DFT results

1. TiWO4 in Pc: PET-OMat-S (machine-learned potential) Θ_D (elastic) 481.3 K
2. In2Ga2P3As in Amm2: PET-OMat-S (machine-learned potential) Θ_D (elastic) 316.1 K
3. ScGa2AlO6 in R3: SevenNet-0+D3(BJ) (machine-learned potential) Θ_D (elastic) 633.2 K
4. Mg3CdZn2O6 in P3m1: MACE-MPA-0 (machine-learned potential) Θ_D (elastic) 548.0 K
5. Cd4TeSe3 in P-43m: PBE Θ_D (elastic) 174.2 K
6. InScN2 in Pmmn: PET-MAD-S 1.6 (machine-learned potential) Θ_D (elastic) 612.3 K
7. Pb4Se3S in Pm-3m: PET-OMAD-S (machine-learned potential) Θ_D (elastic) 182.2 K
8. Zr2BC in R-3m: AM05 Θ_D (elastic) 599.5 K
9. ZnSiN2 in R3m: PBEsol Θ_D (elastic) 666.6 K
10. Li2TaNbO6 in R3: PBE Θ_D (elastic) 506.1 K
11. MgZnSe2 in P63mc: PBE Θ_D (elastic) 250.8 K
12. CuAu-ordered Ga2AsP in P-4m2: MACE-MPA-0 (machine-learned potential) Θ_D (elastic) 355.1 K
13. AuTlGa in Imma: PET-OMAD-S (machine-learned potential) Θ_D (elastic) 120.7 K
14. Ge5Si2C5 in Pm: PET-OMat-S (machine-learned potential) Θ_D (elastic) 621.3 K
15. TiTaGe2Si2 in F222: PBEsol Θ_D (elastic) 505.4 K
16. YSc2AlN4 in Cmmm: PET-OMat-S (machine-learned potential) Θ_D (elastic) 735.4 K